Computed values

compound, symmetry, method, remark, mixing energy relative to Hf3ZrS5Se3 and Hf3ZrTe5Se3 in the Cm structure [meV per atom]
Hf3ZrTeS4Se3, Cm, MACE-MPA-0 (machine-learned potential), doubtful: it includes the strain energy of another functional's geometry, 1.035